K2ZnGeO4 [I-4] by PBEsol -> θD from the mean sound velocity 341.8 K
GaVO4 (gallium vanadate) [C2/m] by PBEsol -> θD from the mean sound velocity 547.7 K
Mg2Zn2Se3Te [R3m] by PBEsol -> θD from the mean sound velocity 238.0 K
Li2InGaS4 [I-4] by PBEsol -> θD from the mean sound velocity 290.2 K
HfTaNbC2 [Imm2] by HSE06 -> θD from the mean sound velocity 497.3 K
La3YBi4 [Cmmm] by PBEsol -> θD from the mean sound velocity 191.7 K
SrCa2As2 [P-3m1] by PBEsol -> θD from the mean sound velocity 264.2 K
BeZn2STe2 [P63mc] by PBEsol+D3(BJ) -> θD from the mean sound velocity 282.0 K